Simulation summary

[PBEsol] ZrIrAl in P-62m: softest optical mode frequency at q = 0 (negative if unstable) = 102.5 cm-1
[r²SCAN+D3(BJ)] C4H2N4S4 in C2/c, at 3 GPa (remark: doubtful: two programs disagree under rVV10): conduction-band effective mass = 2.44 m0